Calculated properties

AsS2Sb2 (C2/m) by r²SCAN+D4 => D_calc 5.15 g/cc, ΔE vs. competing phases -8 meV atom⁻¹ [measured: density 5.21 g/cm³ (pääkkönenite, X-ray density)]
Ni2Sc3 (P-1) by r2SCAN meta-GGA => D_calc 4.65 g/cc, ΔE vs. competing phases 35 meV atom⁻¹, energy of cohesion 4.63 eV atom⁻¹, DOS(E_F) 1.10 per eV per atom